Simulation summary

PBEsol+D3(BJ)-ATM predicts that In2PSb (space group #115) (remark: doubtful) has a shear modulus (Hill average) of 22.44 GPa, a Young's modulus (Hill average) of 59.53 GPa, an elastic constant C11 of 88.51 GPa, an elastic constant C12 of 36.87 GPa, an elastic constant C13 of 45.74 GPa and an elastic constant C33 of 79.80 GPa. PET-MAD-S 1.6 (machine-learned potential) predicts that CTa2 (space group #164) (using the CV2 cell parameters) has a shear modulus (Hill average) of 255.5 GPa, a Young's modulus (Hill average) of 679.3 GPa, an elastic constant C11 of 1033 GPa, an elastic constant C12 of 443.5 GPa, an elastic constant C13 of 490.6 GPa and an elastic constant C33 of 1051 GPa. PET-OMAD-S (machine-learned potential) gives RbBC7 (space group Amm2) a shear modulus (Hill average) of 65.20 GPa, a Young's modulus (Hill average) of 159.9 GPa, a Poisson's ratio (Hill average) of 0.227, a longitudinal speed of sound in a polycrystal of 8.725 km/s, a transverse speed of sound in a polycrystal of 5.188 km/s and an elastic Debye temperature of 714.1 K. DFT (PBEsol) gives NaCl-type KH a shear modulus (Hill average) of 11.16 GPa, a Young's modulus (Hill average) of 26.78 GPa, an elastic constant C11 of 32.20 GPa, an elastic constant C12 of 6.17 GPa and an elastic constant C44 of 10.08 GPa. PET-OMat-S+D3(BJ) (machine-learned potential) gives PbTiBr6 (space group R3) a shear modulus (Hill average) of 6.19 GPa, a Young's modulus (Hill average) of 15.98 GPa, an elastic constant C11 of 23.89 GPa, an elastic constant C12 of 12.59 GPa, an elastic constant C13 of 5.67 GPa and an elastic constant C33 of 20.33 GPa. As measured, CsF (NaCl structure, Fm-3m) has a shear modulus of 9.61 GPa (polycrystal, 298 K, Voigt-Reuss-Hill average of single-crystal constants, from single-crystal elastic constants), a Young's modulus of 25.41 GPa (polycrystal, 298 K, Voigt-Reuss-Hill average of single-crystal constants, from single-crystal elastic constants) and a Poisson's ratio of 0.323 (polycrystal, 298 K, Voigt-Reuss-Hill average of single-crystal constants, from single-crystal elastic constants). DFT-LDA gives CsCl-type CsF (space group Pm-3m) a shear modulus (Hill average) of 15.92 GPa, a Young's modulus (Hill average) of 42.39 GPa, an energy relative to the rocksalt structure of 56.62 meV/atom and a Poisson's ratio (Hill average) of 0.332. PET-OMat-S (machine-learned potential) predicts that TaPtNi2Si4 (space group Pm) has a shear modulus (Hill average) of 48.27 GPa, a Young's modulus (Hill average) of 131.8 GPa, a Poisson's ratio (Hill average) of 0.365, a longitudinal speed of sound in a polycrystal of 5.096 km/s, a transverse speed of sound in a polycrystal of 2.346 km/s and an elastic Debye temperature of 323.9 K. MACE-MPA-0 (machine-learned potential) predicts that AuLiGa (space group #216) has a shear modulus (Hill average) of 4.78 GPa, a Young's modulus (Hill average) of 13.87 GPa, an elastic constant C11 of 56.97 GPa, an elastic constant C12 of 42.05 GPa, an elastic constant C44 of 3.52 GPa and a Poisson's ratio (Hill average) of 0.451.